DFT results

r2SCAN meta-GGA gives Ni2CoSe4 [Imma] a formation energy from the elements of -0.4 eV atom⁻¹. r2SCAN meta-GGA gives Pd6AgSb [P4/mmm] a formation energy from the elements of -0.2 eV atom⁻¹.